Simulation summary

* Na2TlPSe4 (I-42m): PET-OMat-S (machine-learned potential) average volume per atom 30 A^3/atom
* In5NP2As2 (R3m), external pressure of 3 GPa: DFT (LDA) average volume per atom 23 A^3/atom
* Ge2Bi2Se5 (R3m): DFT (LDA) average volume per atom 25 A^3/atom
* BaSnN (P42/mmc): DFT-r2SCAN average volume per atom 25 A^3/atom